Calculated properties

crystal, symmetry, theory, surface energy weighted by Wulff facet area fractions [J/m²], area fraction of the dominant facet family in the Wulff shape [%], Wulff shape flatness, elongation of the Wulff polyhedron, equilibrium crystal shape (ECS) sphericity Ψ, E_form (5 nm NP) [eV per atom]
SnMo2F8, P-1, r²SCAN, 0.34, 57, 2.59, 1.03, 0.76, -2.469
OZr2, "P6_3/mmc, #194", r²SCAN, 1.43, 37, 1.75, 1, 0.89, -1.563